First-principles data

Y4MgGeSi2 in I4/mcm; r2SCAN; mean energy of a set of vacancies: 1.83 eV
La3ThO6I in Cmcm; r2SCAN; energy of formation: -3.61 eV/atom
ZrSn2S6 in P-31m; r²SCAN+rVV10; density: 4.11 g/cm³; energy above competing phases: 75 meV/atom; cohesive energy: 4.36 eV/atom
ZnBe2S3 in P3_1; HSE06; calculated band gap: 4.78 eV
NH4AgZn2F6 in Pmn2_1, (010) surface plane; r2SCAN; surface energy: 0.45 J/m2
V12Co8ZnSi3 in R-3m; r2SCAN (remark: the magnetic order is undecided); net moment: 0.56 μB/atom
MgBeS2 in Pna21; r2SCAN; volume: 18.2 Å³/atom
MgHPO3·H2O in Ama2; r²SCAN+U+rVV10; density: 2.34 g/cm³
GdHO in F-43m; r²SCAN+U ΔSCF, scaled to measurement; estimated energy of Ce³⁺'s lowest 4f-5d absorption: 2.49 eV
Na2Ti3Te2 in I4/mmm; r²SCAN+rVV10; energy of formation: -0.53 eV/atom
Ag3CdO4 in Pm-3n; r2SCAN; shear modulus: 15 GPa; Young's modulus: 43 GPa
TlNb3O6 in R-3, (0001) surface; r²SCAN+rVV10; surface energy: 0.28 J/m2